Relaxed structures from a DFT study of B on Si's site next to interstitial C in SiC (P63mc)

They can include metastable forms and reference structures, such as a clean host or a free molecule. Learned potentials proposed many of the starting structures, and made any amorphous part.

A periodic cell (BC201Si199, charge +1), relaxed in HSE06:
401
Lattice="15.3638 0 0 -7.6819 13.3055 0 0 0 20.1123" pbc="T T T"
Si 6.136 0.003 0.001
Si 4.597 2.664 0.003
Si 3.063 5.327 -0.001
Si 6.135 5.328 0
Si 4.601 7.99 -0.001
Si 7.673 7.992 0.003
Si 10.747 7.991 0.001
Si -3.077 10.647 0.003
Si -6.152 10.659 0.016
Si -4.625 13.304 0.016
C 6.131 0.004 1.888
C 9.199 0.01 1.877
C 12.253 0.022 1.853
C 15.339 0.015 1.885
C 1.522 2.663 1.886
C 4.592 2.662 1.892
C 7.664 2.669 1.884
C 10.728 2.677 1.872
C 13.789 2.683 1.853
C -0.01 5.326 1.881
C 3.061 5.325 1.889
C 6.133 5.33 1.888
C 9.202 5.334 1.884
C 12.273 5.335 1.877
C -1.542 7.987 1.885
C 1.531 7.987 1.884
C 4.601 7.993 1.889
C 7.672 7.998 1.892
C 10.745 7.994 1.888
C -3.078 10.648 1.894
C -0.005 10.648 1.885
C -6.154 10.67 1.924
C 3.065 10.651 1.881
C 6.137 10.656 1.886
C -4.636 13.3 1.924
Si -0.045 1.807 2.455
Si 3.059 1.773 2.523
Si 6.132 1.778 2.515
Si 9.198 1.783 2.507
Si 12.257 1.794 2.488
Si 1.523 4.437 2.513
Si 4.598 4.439 2.515
Si 7.669 4.443 2.513
Si 10.737 4.449 2.507
Si -1.556 4.453 2.498
Si -3.081 7.105 2.511
Si -0.005 7.099 2.511
Si 3.066 7.101 2.514
Si 6.137 7.105 2.515
Si 9.208 7.106 2.515
Si -4.612 9.763 2.521
Si -1.537 9.758 2.515
Si 1.532 9.76 2.511
Si 4.601 9.768 2.513
Si 7.676 9.771 2.523
Si -3.079 12.418 2.521
Si -0.012 12.422 2.511
Si 3.047 12.427 2.498
Si 6.094 12.441 2.455
Si -6.187 12.443 2.571
C -0.12 1.795 4.336
C 6.068 12.512 4.336
C 3.057 1.749 4.419
C 6.133 1.774 4.409
C 9.196 1.781 4.401
C 12.243 1.802 4.384
C 1.518 4.405 4.407
C 4.6 4.433 4.408
C 7.671 4.442 4.406
C -1.559 4.465 4.391
C 10.738 4.451 4.401
C -3.074 7.102 4.404
C 0.004 7.092 4.404
C 3.073 7.096 4.407
C 6.143 7.106 4.408
C 9.213 7.108 4.409
C -4.588 9.748 4.415
C -1.525 9.751 4.408
C 1.542 9.756 4.404
C 4.626 9.789 4.407
C 7.695 9.784 4.419
C -3.054 12.405 4.415
C -0.006 12.417 4.404
C 3.036 12.424 4.391
B 14.836 0.305 4.608
C -6.125 12.407 4.601
Si 6.159 0.001 5.034
Si 9.2 0.007 5.024
Si 12.217 0.033 4.998
Si 1.497 2.616 5.019
Si 4.601 2.661 5.033
Si 7.668 2.668 5.028
Si 10.722 2.681 5.019
Si 13.762 2.709 4.998
Si -0.007 5.319 5.023
Si 3.062 5.313 5.026
Si 6.137 5.327 5.028
Si 9.206 5.331 5.028
Si 12.276 5.335 5.024
Si -4.604 7.972 5.034
Si -1.531 7.978 5.028
Si 1.538 7.983 5.027
Si 4.612 7.998 5.026
Si 7.678 7.99 5.033
Si -3.05 10.632 5.039
Si 0.008 10.643 5.028
Si 3.072 10.653 5.023
Si 6.165 10.701 5.019
Si 3.158 0.002 5.091
Si -6.104 10.57 5.091
C -7.164 13.007 5.429
C -7.504 13.203 6.846
C 9.233 0 6.91
C 1.535 2.629 6.91
C -1.524 2.651 6.881
C 4.615 2.656 6.918
C 7.684 2.661 6.914
C 10.755 2.661 6.905
C -3.065 5.31 6.91
C 0.005 5.311 6.909
C 3.072 5.315 6.911
C 6.146 5.322 6.913
C 9.219 5.321 6.914
C -4.592 7.963 6.919
C -1.525 7.973 6.914
C 1.544 7.979 6.912
C 4.615 7.987 6.911
C 7.69 7.981 6.918
C -3.049 10.631 6.922
C 0.015 10.64 6.914
C 3.086 10.646 6.909
C 6.173 10.662 6.91
C -1.51 13.301 6.919
C 4.625 13.3 6.881
C -6.101 10.594 6.953
C -4.543 13.292 6.953
Si 7.701 0.888 7.547
Si 10.768 0.889 7.536
Si 13.869 0.864 7.464
Si 0.007 3.538 7.535
Si 3.077 3.543 7.541
Si 9.22 3.547 7.543
Si 12.296 3.536 7.536
Si 6.15 3.55 7.546
Si -1.529 6.199 7.542
Si 1.539 6.205 7.541
Si 4.611 6.208 7.541
Si 7.683 6.204 7.546
Si 10.764 6.193 7.547
Si 0.01 8.865 7.544
Si 3.078 8.87 7.541
Si 6.153 8.87 7.541
Si 1.549 11.531 7.542
Si 4.622 11.531 7.535
Si 1.635 0.88 7.584
Si 4.658 0.889 7.569
Si 9.241 8.828 7.569
Si -3.057 8.855 7.55
Si 7.737 11.449 7.584
Si -4.569 11.508 7.571
Si -1.515 11.526 7.55
C 1.559 0.878 9.448
C 7.696 0.885 9.436
C 10.772 0.883 9.425
C 13.868 0.864 9.375
C 0.011 3.54 9.425
C 3.079 3.542 9.432
C 6.152 3.547 9.436
C 9.226 3.544 9.433
C 12.304 3.536 9.425
C -1.529 6.202 9.432
C 1.542 6.205 9.432
C 4.613 6.207 9.432
C 7.687 6.205 9.436
C 10.764 6.198 9.436
C -3.063 8.862 9.44
C 0.008 8.866 9.434
C 3.079 8.868 9.432
C 6.154 8.868 9.432
C -1.524 11.528 9.44
C 1.547 11.529 9.432
C 4.622 11.526 9.425
C 7.701 11.516 9.448
C 4.63 0.885 9.451
C 9.231 8.853 9.451
C -4.592 11.522 9.452
Si -1.521 2.646 10.034
Si 4.63 13.3 10.034
Si 1.546 2.661 10.061
Si 4.619 2.661 10.064
Si 7.69 2.659 10.058
Si 10.764 2.656 10.052
Si -3.063 5.312 10.054
Si 0.007 5.317 10.053
Si 3.078 5.32 10.055
Si 6.15 5.32 10.058
Si 9.224 5.317 10.058
Si -4.596 7.97 10.067
Si -1.526 7.976 10.059
Si 1.543 7.98 10.056
Si 4.614 7.981 10.055
Si 7.687 7.975 10.064
Si -6.124 10.627 10.074
Si -3.054 10.634 10.068
Si 0.012 10.64 10.059
Si 3.081 10.641 10.053
Si 6.15 10.636 10.061
Si -7.662 13.294 10.056
Si -4.583 13.296 10.074
Si -1.517 13.301 10.067
Si 1.551 13.303 10.054
C 12.305 -0.001 11.924
C -1.529 2.65 11.924
C 1.543 2.657 11.942
C 4.614 2.66 11.946
C 7.686 2.66 11.942
C 10.76 2.658 11.936
C -3.067 5.316 11.938
C 0.006 5.317 11.938
C 3.077 5.319 11.941
C 6.149 5.321 11.943
C 9.222 5.32 11.942
C -4.601 7.977 11.948
C -1.53 7.978 11.943
C 1.542 7.98 11.941
C 4.614 7.981 11.941
C 7.685 7.98 11.946
C -3.063 10.639 11.949
C 0.008 10.641 11.943
C 3.081 10.643 11.938
C 6.152 10.641 11.942
C -7.673 13.301 11.937
C -1.527 13.302 11.948
C 1.545 13.304 11.938
C -6.137 10.638 11.951
C -4.599 13.301 11.951
Si 0.005 1.77 12.568
Si 3.079 1.772 12.576
Si 6.151 1.772 12.574
Si 9.223 1.773 12.568
Si 12.297 1.771 12.561
Si -1.531 4.428 12.562
Si 1.541 4.433 12.571
Si 4.613 4.434 12.574
Si 7.685 4.434 12.572
Si 10.758 4.432 12.568
Si -3.066 7.09 12.573
Si 0.006 7.092 12.57
Si 3.077 7.094 12.571
Si 6.148 7.094 12.574
Si 9.223 7.093 12.574
Si -4.6 9.751 12.579
Si -1.528 9.753 12.575
Si 1.543 9.755 12.57
Si 4.614 9.755 12.571
Si 7.687 9.753 12.576
Si -6.137 12.414 12.575
Si -3.062 12.414 12.579
Si 0.009 12.416 12.573
Si 3.082 12.418 12.562
Si 6.152 12.416 12.568
C 0.001 1.773 14.459
C 3.074 1.773 14.466
C 6.145 1.774 14.465
C 9.218 1.774 14.458
C 12.292 1.774 14.454
C -1.535 4.432 14.455
C 1.538 4.434 14.462
C 4.61 4.435 14.465
C 7.681 4.436 14.463
C 10.754 4.436 14.458
C -3.071 7.096 14.463
C 0.002 7.095 14.461
C 3.074 7.096 14.462
C 6.146 7.097 14.465
C 9.219 7.097 14.465
C -4.607 9.757 14.468
C -1.534 9.756 14.466
C 1.539 9.757 14.461
C 4.611 9.757 14.462
C 7.684 9.757 14.466
C -6.144 12.418 14.465
C -3.071 12.417 14.468
C 0.002 12.418 14.463
C 3.076 12.42 14.455
C 6.147 12.419 14.459
Si 0.001 0 15.082
Si 3.074 -0.001 15.087
Si 6.147 0 15.087
Si 9.219 0.001 15.079
Si 12.292 0.001 15.078
Si -1.537 2.66 15.078
Si 1.536 2.661 15.083
Si 4.609 2.661 15.087
Si 7.681 2.662 15.083
Si 10.754 2.662 15.076
Si -3.073 5.322 15.079
Si 0 5.321 15.08
Si 3.073 5.322 15.084
Si 6.145 5.323 15.086
Si 9.218 5.323 15.083
Si -4.609 7.983 15.087
Si -1.535 7.982 15.084
Si 1.537 7.983 15.082
Si 4.609 7.983 15.084
Si 7.683 7.984 15.087
Si -6.144 10.644 15.087
Si -3.071 10.643 15.089
Si 0.002 10.644 15.084
Si 3.074 10.646 15.08
Si 6.146 10.645 15.083
C 3.069 0.001 16.974
C 6.14 0.002 16.974
C 9.212 0.002 16.965
C 12.286 0.004 16.964
C 15.361 0.002 16.97
C 1.532 2.662 16.97
C 4.604 2.661 16.974
C 7.676 2.664 16.969
C 10.748 2.665 16.961
C 13.822 2.664 16.964
C -0.004 5.324 16.966
C 3.069 5.324 16.971
C 6.141 5.325 16.972
C 9.213 5.326 16.969
C 12.286 5.327 16.965
C -1.539 7.986 16.97
C 1.533 7.985 16.969
C 4.606 7.986 16.971
C 7.68 7.988 16.974
C 10.75 7.988 16.974
C -6.148 10.648 16.974
C -3.076 10.647 16.976
C -0.003 10.646 16.97
C 3.069 10.647 16.966
C 6.143 10.648 16.97
Si 1.533 0.889 17.598
Si 4.602 0.888 17.605
Si 7.676 0.89 17.596
Si 10.746 0.893 17.587
Si 13.822 0.89 17.59
Si -0.005 3.551 17.592
Si 3.068 3.551 17.598
Si 6.139 3.551 17.6
Si 9.211 3.553 17.593
Si 12.282 3.553 17.587
Si -1.541 6.212 17.595
Si 1.532 6.212 17.596
Si 4.604 6.212 17.599
Si 7.677 6.214 17.6
Si 10.749 6.213 17.596
Si -3.076 8.872 17.601
Si -0.003 8.872 17.597
Si 3.069 8.873 17.596
Si 6.141 8.874 17.598
Si 9.215 8.877 17.605
Si -4.613 11.534 17.605
Si -1.54 11.533 17.601
Si 1.532 11.535 17.595
Si 4.604 11.535 17.592
Si 7.679 11.534 17.598
C 1.529 0.89 19.494
C 4.594 0.887 19.504
C 7.669 0.893 19.488
C 10.737 0.898 19.476
C 13.817 0.893 19.483
C -0.01 3.552 19.485
C 3.063 3.552 19.492
C 6.133 3.553 19.493
C 9.203 3.557 19.485
C 12.273 3.558 19.476
C -1.545 6.213 19.488
C 1.529 6.213 19.489
C 4.6 6.215 19.493
C 7.671 6.218 19.493
C 10.743 6.218 19.488
C -3.079 8.875 19.494
C -0.006 8.874 19.49
C 3.066 8.875 19.489
C 6.138 8.877 19.492
C 9.211 8.884 19.504
C -4.616 11.536 19.502
C -1.543 11.535 19.494
C 1.529 11.537 19.488
C 4.601 11.538 19.485
C 7.676 11.537 19.494
Si 9.205 0.007 20.103
Si 12.27 0.013 20.086
Si 15.356 0.005 20.1
Si 1.527 2.666 20.105
Si 7.669 2.667 20.108
Si 10.737 2.672 20.098
Si 13.806 2.673 20.086
Si -0.008 5.327 20.106
Si 9.207 5.331 20.108
Si 12.278 5.331 20.103
Si -1.542 7.987 20.11
Si 1.53 7.987 20.109
Si -0.005 10.648 20.11
Si 3.065 10.65 20.106
Si 6.137 10.65 20.105

A periodic cell (BC201Si199, net moment 1 μB), relaxed in HSE06:
401
Lattice="15.3638 0 0 -7.6819 13.3055 0 0 0 20.1123" pbc="T T T"
Si 13.817 2.65 0.003
Si 1.527 2.652 -0.001
Si 10.747 2.653 -0.001
Si 9.207 5.321 -0.001
Si 12.279 5.316 -0.001
Si 7.663 7.987 0.009
Si 10.739 7.981 0.003
Si -3.086 10.642 -0.001
Si 9.208 10.64 0.018
Si -4.614 13.303 0.003
Si 4.602 13.288 0.009
Si 7.672 13.3 0.018
Si 6.101 10.619 0.087
C 4.467 7.965 1.794
C 2.985 10.531 1.795
C 0.021 0.021 1.901
C 3.082 0.006 1.889
C 6.149 0 1.883
C 13.819 2.648 1.89
C 1.535 2.659 1.885
C 4.611 2.665 1.883
C 7.681 2.661 1.884
C 10.75 2.651 1.884
C -0.021 5.304 1.883
C 3.048 5.296 1.874
C 9.207 5.325 1.884
C 12.277 5.315 1.886
C 6.122 5.355 1.879
C 1.476 7.949 1.866
C -1.563 7.975 1.883
C 7.661 8.007 1.896
C 10.738 7.983 1.89
C -3.076 10.645 1.885
C -0.035 10.637 1.874
C -6.118 10.653 1.901
C 1.552 13.269 1.879
C 4.619 13.277 1.896
B 4.109 9.469 2.102
C 6.197 10.675 2.061
Si 0.006 1.784 2.522
Si 3.076 1.779 2.515
Si 6.146 1.775 2.511
Si 9.221 1.755 2.509
Si 12.283 1.757 2.518
Si -1.552 4.423 2.515
Si 1.522 4.424 2.512
Si 4.6 4.442 2.507
Si 7.666 4.448 2.509
Si 10.743 4.429 2.514
Si -3.092 7.09 2.515
Si -0.038 7.075 2.508
Si 3.004 7.061 2.483
Si 9.199 7.099 2.518
Si 6.09 7.159 2.496
Si 1.471 9.716 2.483
Si -4.598 9.759 2.522
Si -1.553 9.751 2.512
Si 3.099 12.34 2.496
Si -6.13 12.428 2.527
Si -3.067 12.42 2.515
Si 0.001 12.409 2.507
Si 7.739 9.769 2.566
Si 6.184 12.463 2.566
C 5.139 10.063 2.953
C 0.015 1.795 4.414
C 3.082 1.784 4.408
C 6.151 1.778 4.403
C 9.223 1.771 4.401
C 12.296 1.776 4.409
C -1.536 4.438 4.407
C 1.543 4.449 4.404
C 4.613 4.446 4.399
C 7.682 4.442 4.401
C 10.754 4.435 4.406
C -3.071 7.096 4.407
C 0.002 7.098 4.401
C 3.089 7.12 4.38
C 6.153 7.116 4.389
C 9.222 7.101 4.409
C -4.584 9.761 4.414
C -1.521 9.757 4.404
C 1.564 9.76 4.38
C 7.737 9.774 4.448
C 4.777 9.855 4.409
C -6.126 12.431 4.42
C -3.06 12.422 4.408
C 0.01 12.417 4.399
C 3.093 12.417 4.389
C 6.187 12.459 4.448
Si 3.091 0.011 5.033
Si 6.158 0.003 5.024
Si 12.306 0.006 5.034
Si -1.531 2.666 5.031
Si 1.55 2.678 5.031
Si 4.618 2.671 5.024
Si 7.687 2.665 5.021
Si 10.758 2.661 5.026
Si -3.073 5.323 5.027
Si 0.002 5.326 5.026
Si 3.083 5.342 5.018
Si 6.148 5.337 5.015
Si 9.219 5.326 5.026
Si -4.602 7.986 5.031
Si -1.532 7.984 5.026
Si 1.546 7.989 5.013
Si 4.643 8.019 4.998
Si 7.694 7.995 5.034
Si -3.052 10.649 5.031
Si 0.021 10.644 5.018
Si 3.12 10.657 4.998
Si 1.55 13.301 5.015
Si 0.032 0.031 5.051
Si -6.104 10.658 5.051
Si 6.245 10.703 5.115
C 0.023 0.016 6.934
C 3.089 0.01 6.92
C 6.158 0.005 6.911
C 9.232 0.001 6.904
C 12.301 0.006 6.919
C -1.529 2.666 6.917
C 1.549 2.674 6.917
C 4.619 2.671 6.911
C 7.69 2.667 6.908
C 10.761 2.664 6.913
C -3.069 5.325 6.914
C 0.005 5.327 6.912
C 3.082 5.337 6.905
C 6.153 5.335 6.904
C 9.224 5.327 6.913
C -4.602 7.988 6.917
C -1.53 7.986 6.912
C 1.546 7.99 6.902
C 4.622 8.009 6.894
C 7.691 7.99 6.919
C 0.017 10.646 6.905
C 3.101 10.644 6.894
C -6.12 10.657 6.934
C -3.056 10.65 6.917
C 6.189 10.67 6.971
Si 4.624 0.896 7.543
Si 7.694 0.891 7.536
Si 10.763 0.891 7.542
Si 13.84 0.894 7.549
Si 0.008 3.554 7.543
Si 3.084 3.561 7.54
Si 6.154 3.558 7.536
Si 9.225 3.553 7.54
Si 12.297 3.552 7.543
Si -1.532 6.213 7.541
Si 1.543 6.217 7.536
Si 4.618 6.227 7.529
Si 7.689 6.216 7.542
Si 10.76 6.213 7.543
Si -3.064 8.875 7.543
Si 0.009 8.873 7.536
Si 3.083 8.877 7.532
Si 9.23 8.878 7.549
Si -1.52 11.536 7.54
Si 1.555 11.532 7.529
Si 1.556 0.902 7.553
Si 6.161 8.882 7.55
Si -4.587 11.542 7.553
Si 4.627 11.54 7.55
Si 7.718 11.553 7.578
C 1.548 0.895 9.443
C 4.618 0.893 9.435
C 7.69 0.89 9.429
C 10.761 0.89 9.434
C 13.835 0.89 9.441
C 0.005 3.551 9.435
C 3.08 3.556 9.432
C 6.152 3.555 9.429
C 9.224 3.552 9.433
C 12.296 3.551 9.435
C -1.533 6.212 9.432
C 1.54 6.214 9.428
C 4.615 6.219 9.425
C 7.687 6.214 9.434
C 10.759 6.213 9.435
C -3.068 8.874 9.435
C 0.005 8.873 9.428
C 3.079 8.875 9.427
C 6.152 8.875 9.44
C 9.224 8.876 9.441
C -4.597 11.538 9.443
C -1.527 11.535 9.432
C 1.547 11.533 9.425
C 4.616 11.536 9.44
C 7.699 11.542 9.459
Si 3.078 5.329 10.05
Si 1.541 7.987 10.05
Si 0.008 10.647 10.05
Si 0.01 0.01 10.068
Si 3.083 0.006 10.062
Si 6.154 0.004 10.053
Si 9.225 0.002 10.051
Si 12.297 0.004 10.059
Si -1.532 2.665 10.058
Si 1.544 2.668 10.058
Si 4.616 2.667 10.053
Si 7.687 2.665 10.051
Si 10.759 2.664 10.055
Si -3.069 5.325 10.055
Si 0.004 5.326 10.052
Si 6.15 5.328 10.051
Si 9.222 5.326 10.055
Si -4.604 7.987 10.058
Si -1.532 7.986 10.053
Si 4.614 7.989 10.054
Si 7.688 7.987 10.059
Si -6.133 10.65 10.068
Si -3.063 10.648 10.058
Si 3.079 10.647 10.054
Si 6.155 10.651 10.061
C 3.075 0.002 11.947
C 6.147 0.001 11.939
C 9.22 0 11.938
C 12.294 0.001 11.944
C -1.535 2.662 11.945
C 1.538 2.663 11.944
C 4.611 2.663 11.939
C 7.683 2.662 11.937
C 10.756 2.662 11.941
C -3.073 5.323 11.942
C 0 5.323 11.938
C 3.074 5.325 11.937
C 6.146 5.325 11.938
C 9.219 5.324 11.941
C -4.608 7.985 11.945
C -1.537 7.984 11.938
C 1.537 7.984 11.936
C 4.61 7.985 11.94
C 7.684 7.986 11.944
C -3.071 10.645 11.944
C 0.002 10.645 11.937
C 3.074 10.645 11.94
C 6.148 10.647 11.946
C 0.003 0.004 11.952
C -6.141 10.646 11.952
Si 0.001 1.776 12.577
Si 3.074 1.776 12.572
Si 6.146 1.775 12.568
Si 9.219 1.775 12.567
Si 12.291 1.774 12.573
Si -1.537 4.436 12.57
Si 1.536 4.437 12.567
Si 4.61 4.437 12.566
Si 7.682 4.436 12.567
Si 10.754 4.436 12.571
Si -3.073 7.097 12.57
Si -0.002 7.096 12.565
Si 3.073 7.097 12.566
Si 6.146 7.098 12.568
Si 9.218 7.097 12.573
Si -4.608 9.758 12.577
Si -1.536 9.757 12.567
Si 1.537 9.758 12.566
Si 4.611 9.759 12.57
Si 7.683 9.759 12.577
Si -6.144 12.42 12.578
Si -3.071 12.42 12.572
Si 0.001 12.419 12.566
Si 3.074 12.419 12.568
Si 6.147 12.42 12.577
C -0.004 1.77 14.469
C 3.07 1.773 14.463
C 6.143 1.773 14.459
C 9.215 1.774 14.458
C 12.287 1.77 14.466
C -1.542 4.431 14.462
C 1.53 4.432 14.458
C 4.606 4.434 14.458
C 7.679 4.433 14.458
C 10.75 4.433 14.463
C -3.08 7.094 14.462
C -0.009 7.092 14.455
C 3.068 7.094 14.457
C 6.143 7.095 14.46
C 9.212 7.096 14.466
C -4.616 9.757 14.469
C -1.543 9.755 14.458
C 1.531 9.755 14.457
C 4.606 9.756 14.462
C 7.677 9.757 14.469
C -6.149 12.417 14.47
C -3.076 12.417 14.463
C -0.003 12.417 14.458
C 3.069 12.418 14.46
C 6.142 12.416 14.469
Si 3.07 -0.001 15.087
Si 6.143 -0.001 15.081
Si 9.214 0 15.078
Si 1.532 2.658 15.084
Si 4.606 2.66 15.081
Si 7.679 2.66 15.081
Si 10.75 2.658 15.084
Si 13.822 2.657 15.087
Si -0.007 5.318 15.079
Si 3.066 5.318 15.075
Si 6.143 5.32 15.078
Si 9.213 5.321 15.084
Si 12.285 5.319 15.083
Si -1.544 7.98 15.079
Si 1.526 7.978 15.071
Si 4.605 7.98 15.078
Si 7.675 7.982 15.089
Si 10.748 7.982 15.087
Si -3.078 10.643 15.084
Si -0.007 10.642 15.075
Si 3.068 10.644 15.078
Si 6.14 10.642 15.091
Si 9.211 10.644 15.095
Si 4.605 13.301 15.088
Si 7.677 13.3 15.095
C 9.211 0 16.962
C 1.528 2.653 16.97
C 4.604 2.658 16.967
C 7.676 2.659 16.967
C 10.747 2.656 16.971
C 13.818 2.653 16.973
C -0.012 5.314 16.965
C 3.06 5.313 16.958
C 6.141 5.317 16.962
C 9.209 5.32 16.971
C 12.281 5.317 16.97
C -1.551 7.978 16.965
C 1.516 7.972 16.951
C 4.6 7.976 16.962
C 7.669 7.983 16.977
C 10.742 7.981 16.973
C -3.084 10.642 16.97
C -0.015 10.639 16.958
C 3.061 10.641 16.962
C 6.134 10.638 16.981
C 9.203 10.644 16.985
C -4.616 13.302 16.972
C -1.542 13.304 16.967
C 4.602 13.296 16.977
C 7.673 13.294 16.985
Si 1.528 0.88 17.604
Si 4.603 0.884 17.598
Si 7.676 0.885 17.596
Si 10.748 0.881 17.6
Si 13.819 0.879 17.607
Si -0.009 3.54 17.598
Si 3.064 3.54 17.594
Si 6.14 3.545 17.596
Si 9.212 3.545 17.599
Si 12.283 3.543 17.6
Si -1.547 6.204 17.596
Si 1.523 6.199 17.587
Si 4.598 6.194 17.578
Si 7.672 6.208 17.6
Si 10.745 6.206 17.6
Si -3.085 8.867 17.598
Si -0.016 8.865 17.587
Si 3.05 8.858 17.566
Si 6.13 8.868 17.61
Si 9.206 8.868 17.607
Si -4.62 11.529 17.604
Si -1.548 11.529 17.594
Si 1.518 11.531 17.578
Si 4.599 11.52 17.61
Si 7.661 11.52 17.63
C 3.03 8.847 19.438
C 1.527 0.876 19.495
C 4.604 0.885 19.49
C 7.677 0.885 19.489
C 10.75 0.877 19.493
C 13.818 0.874 19.499
C -0.011 3.536 19.49
C 3.062 3.534 19.484
C 6.14 3.546 19.489
C 9.212 3.545 19.49
C 12.283 3.541 19.492
C -1.55 6.202 19.488
C 1.518 6.193 19.479
C 4.592 6.18 19.459
C 7.67 6.211 19.493
C 10.744 6.207 19.492
C -3.09 8.868 19.49
C -0.024 8.864 19.479
C 6.111 8.858 19.512
C 9.201 8.869 19.499
C -4.624 11.53 19.495
C -1.554 11.53 19.484
C 1.502 11.532 19.459
C 4.581 11.508 19.512
C 7.646 11.511 19.544
Si 4.553 7.947 20.048
Si 3.013 10.614 20.049
Si 4.604 2.659 20.109
Si 7.676 2.658 20.11
Si -0.016 5.309 20.108
Si 3.056 5.306 20.099
Si 6.132 5.322 20.106
Si -1.556 7.977 20.108
Si 1.504 7.965 20.091
Si -0.023 10.639 20.099
Si -1.542 13.303 20.109
Si 1.529 13.295 20.106
